DFT results

## tetragonal Al₂SbAs [#115], Na_{Al} center, atomically ordered alloy
r2SCAN+rVV10 results
QTAIM charge of the Na atom with the defect in the -2 charge state: 0.78 e